* ScCu2YO4 [P-3m1]: DFT-PBEsol (remark: doubtful) hole mass (harmonic mean over directions) 1.832 m_e
* ScAl2Ga2N5 [R3m]: mBEEF hole mass (harmonic mean over directions) 0.732 m_e
* MgZn2Ga2O6 [R3m]: PBEsol+U hole mass (harmonic mean over directions) 1.932 m_e
* KMg4As3 [P4/mmm]: DFT-r2SCAN hole mass (harmonic mean over directions) 0.654 m_e